Computed values

DFT-LDA predicts that HfPtO₄ (Cmmm, No. 65) (relaxed from P2/m) (remark: doubtful: it includes the strain energy of another functional's geometry) has an energy relative to the I41md structure of -25.78 meV/atom.

vdW-DF3-opt2 predicts that NiAs-type ZrTe (P63/mmc) (remark: doubtful: it includes the strain energy of another functional's geometry) has an energy relative to the I41md structure of 44.39 meV/atom.